{"formula": "TaPd2", "sg": "Cmcm", "xc": "HISS", "remark": "doubtful", "density of states within about 0.4 eV of the Fermi level [states/eV per atom]": 0.298}
{"formula": "ZrPd₂Al", "sg": "Immm", "xc": "r2SCAN+SOC", "density of states within about 0.4 eV of the Fermi level [states/eV per atom]": 0.550}
{"formula": "Sc₃YAl₈", "sg": "P3m1", "xc": "vdW-DF-C09", "density of states within about 0.4 eV of the Fermi level [states/eV per atom]": 0.599}
{"formula": "Ta₄Pt", "sg": "C2/m", "xc": "HSE06", "density of states within about 0.4 eV of the Fermi level [states/eV per atom]": 0.629, "shear modulus (Hill average) [GPa]": 81.18, "Young's modulus (Hill average) [GPa]": 217.2, "highest zone-centre vibration of the computed cell [cm⁻¹]": 197.6, "Poisson's ratio (Hill average)": 0.338, "longitudinal speed of sound in a polycrystal [km/s]": 4.331}
{"formula": "WTiZr₂S₈", "sg": "C2/m", "xc": "HSEsol", "density of states within about 0.4 eV of the Fermi level [states/eV per atom]": 0.294}
{"formula": "Ag₄CuAu₃Sb₄", "sg": "I-42m", "xc": "r²SCAN", "density of states within about 0.4 eV of the Fermi level [states/eV per atom]": 0.306, "highest zone-centre vibration of the computed cell [cm⁻¹]": 155.1, "energy of mixing from AgCuSb and AgAuSb in the P4/nmm structure [meV/atom]": 4.412}
{"formula": "Hf₅TiS₆", "sg": "P-62m", "case": "+2% biaxial strain in the (0001) plane", "xc": "LDA", "density of states within about 0.4 eV of the Fermi level [states/eV per atom]": 0.174, "energy relative to the unstrained cell [meV/atom]": 10.43, "mean in-plane stress, positive in tension [GPa]": 5.298}
{"formula": "W₂ZnO₄", "sg": "Fd-3m", "xc": "HSE06", "density of states within about 0.4 eV of the Fermi level [states/eV per atom]": 0.289}
{"formula": "YSc2Rh3Ni3In3", "sg": "Imm2", "xc": "r²SCAN", "density of states within about 0.4 eV of the Fermi level [states/eV per atom]": 0.625, "highest zone-centre vibration of the computed cell [cm⁻¹]": 243.6, "energy of mixing from ScRhNiIn and YRhNiIn in the F-43m structure [meV/atom]": 4.343}
{"formula": "WSi5C6", "sg": "P3m1", "xc": "HSE06", "density of states within about 0.4 eV of the Fermi level [states/eV per atom]": 0.124}
{"formula": "BaCa2LaNi", "sg": "P4/mmm", "xc": "HSE06", "density of states within about 0.4 eV of the Fermi level [states/eV per atom]": 0.716, "highest zone-centre vibration of the computed cell [cm⁻¹]": 173.3}
{"formula": "ReMo₃Se₈", "sg": "P-6m2", "xc": "GFN1-xTB (tight binding)", "remark": "doubtful: it relaxed to a cell whose proportions differ from the given one's by over 8%", "density of states within about 0.4 eV of the Fermi level [states/eV per atom]": 0.319}
{"formula": "ZrNb", "sg": "Imma", "xc": "r²SCAN", "density of states within about 0.4 eV of the Fermi level [states/eV per atom]": 1.556}
{"formula": "CsCl-type ScRu", "xc": "r²SCAN", "density of states within about 0.4 eV of the Fermi level [states/eV per atom]": 0.877, "shear modulus (Hill average) [GPa]": 58.47, "Young's modulus (Hill average) [GPa]": 155.5, "elastic constant C11 [GPa]": 264.6, "elastic constant C12 [GPa]": 95.64, "elastic constant C44 [GPa]": 45.53, "observed": "Young's modulus 155 GPa (B2)"}
{"formula": "SrPt₄O₈", "sg": "R-3m", "xc": "HSE06", "density of states within about 0.4 eV of the Fermi level [states/eV per atom]": 0.517}
{"formula": "SrInBi₂", "sg": "C2/m", "xc": "vdW-DF-cx", "density of states within about 0.4 eV of the Fermi level [states/eV per atom]": 0.451}
{"formula": "B3Al3P2Sb4", "sg": "P3m1", "xc": "r²SCAN", "density of states within about 0.4 eV of the Fermi level [states/eV per atom]": 0.297}
{"formula": "Mg₂Sc₂Zn", "sg": "I4/mmm", "xc": "r²SCAN", "density of states within about 0.4 eV of the Fermi level [states/eV per atom]": 0.772, "highest zone-centre vibration of the computed cell [cm⁻¹]": 251.5}
{"formula": "BaSrIn₂O₆", "sg": "Fm-3m", "xc": "TPSS", "density of states within about 0.4 eV of the Fermi level [states/eV per atom]": 0.862}
{"formula": "Y₄HfZrN₆", "sg": "C2/m", "xc": "r²SCAN", "density of states within about 0.4 eV of the Fermi level [states/eV per atom]": 0.186}
{"formula": "V₂RhPt", "sg": "P4/mmm", "xc": "LDA", "density of states within about 0.4 eV of the Fermi level [states/eV per atom]": 0.924}
{"formula": "ordered Ta₀.₅Nb₀.₅Te", "sg": "P-62m", "xc": "HSE06", "density of states within about 0.4 eV of the Fermi level [states/eV per atom]": 0.549, "shear modulus (Hill average) [GPa]": 75.56, "Young's modulus (Hill average) [GPa]": 192.5, "highest zone-centre vibration of the computed cell [cm⁻¹]": 243.3, "energy of mixing from NbTe and TaTe in the P-6m2 structure [meV/atom]": -5.468, "Poisson's ratio (Hill average)": 0.274}
{"formula": "Ca4Sn2Te7Se", "sg": "Pm", "xc": "LDA", "remark": "doubtful", "density of states within about 0.4 eV of the Fermi level [states/eV per atom]": 0.361}
{"formula": "alpha-iron disilicide", "xc": "PBEsol", "density of states within about 0.4 eV of the Fermi level [states/eV per atom]": 0.404}